Computed values

Crystal  Space group  Case  Theory  Result  experiment
tetragonal Ca6 Pb1 Sr1  P4/mmm  -  PBEsol  cell volume per atom 37.2 Å³ per atom  -
chalcopyrite zinc silicon arsenide  -  -  PBEsol  a-axis lattice constant 5.590 Å; lattice parameter c 10.92 Å; density ρ 4.737 g/cc; average nearest-neighbor distance 2.385 Å; shortest Si–X distance (X in the first shell) 2.368 Å; longest Si bond length in the first coordination shell 2.368 Å  a = 5.608, c = 10.89 Å (chalcopyrite), density = 4.7 g/cm³ (chalcopyrite)
trigonal Hf1 S6 Sn1 Zr1  P3m1  -  SevenNet-0 (machine-learned potential)  ΔHf -1.00 eV atom⁻¹  -
rhombohedral Al1 Ga2 In1 O6  R3  uniaxial [11-20] strain of -3%, laterally clamped  PBEsol  calculated energy gap 2.84 eV  -